First-principles data

## Cu2O(100) representing native copper oxide (bridging OH density 5.6 nm⁻²) versus methyl-functionalized a-SiO2 representing SiOCH (Si-CH3 density 2.8 nm⁻², OH density 1.4 nm⁻²), initial uptake of bis(ethylcyclopentadienyl)ruthenium after the inhibitor (dimethylamino)trimethylsilane (100 Pa; a full layer wherever it stays), precursor gas at 10 Pa
transition-state theory on r²SCAN+rVV10 (no better than guessing on published processes) results
remark: this method missed its lab check on sticking probabilities; first steps on ideal surfaces, not a film's selectivity; one patch of a glass that a learned potential made; the slab may have a lower form; this approach missed its lab check on selectivity; uptake on oxidised Cu is rough
log₁₀ of the uptake selectivity ratio, oxidized Cu over SiOCH, at 150 °C: -8.2
log₁₀ of the uptake selectivity ratio, oxidized Cu over SiOCH, at 250 °C: -7.0
log₁₀ of the uptake selectivity ratio, oxidized Cu over SiOCH, at 350 °C: -5.9